Simulation summary

When a thin film exposing the (100) face of manganese aluminum germanide (roughly 8 Å in thickness, outermost Mn sites occupied by Hf) is calculated with optB86b-vdW, the total magnetic moment per atom is 0.37 Bohr magnetons per atom.
When a Ge_P center (site 8 of 8) in ordered In0.375Al0.625P (Cm) (1 out of 16) is calculated with DFT-r2SCAN (remark: doubtful: it includes the strain energy of another functional's geometry), the energy of substitution is 2.15 eV.
We ran DFT-r2SCAN on BaSeS (Cc) (remark: doubtful: it includes the strain energy of another functional's geometry) and found that its ΔEf is -1.64 eV/atom.
When MnRe3Ni8In4 (Pm-3m) is calculated with SevenNet-l3i5 (machine-learned potential), the volume per atom is 14.1 Å3/atom.
When a P_Ge center in ordered Sn0.5Ge0.5 (R-3m) (7.14% P substitution) is calculated with LAK, the average DOS within approximately ±0.4 eV of the Fermi level is 0.114 states/eV per atom.
We ran DFT-PBEsol on Hf2Ag (I4/mmm) and found that its calculated VBM–CBM gap is 0.00 eV.
We ran HSE06@PBE on a neutral Te vacancy in a sheet of WSeTe (36-atom cell) and found that its calculated largest Eg near the Fermi energy is 1.602 eV and its calculated energy gap between occupied and unoccupied states is 1.602 eV.
We ran r²SCAN+rVV10 on a free-standing 2D crystal of Sb3InGa2Se6Te3 (remark: doubtful: it includes the strain energy of another functional's geometry) and found that its E_mix (reference: SbGaSe2Te and SbInSe2Te sheets of the same type) is -1.967 meV per atom.
When a sheet of InTaS2Se2 (Pm) (2 layers) is calculated with PET-OMat-S+D3(BJ) (machine-learned potential), the cleaving energy is 0.42 J/m².
We ran DFT-PBE on the D019 Ti3Sn(0001) surface (slab thickness = 9.4 Å) and found that its electron work function is 4.31 eV.
We ran DFT-PBE on a N_O center (next to 1 W) in tetragonal tungsten(VI) oxide (P4/ncc) (8.33% N substitution) and found that its total magnetization of the cell is 1 Bohr magnetons and its largest single-site spin moment (m_max) is 0.530 Bohr magnetons.
When Ta4C3 (R3m) is calculated with DFT-PBE, the a-axis length is 3.131 Å and the length of lattice vector c is 30.76 Å.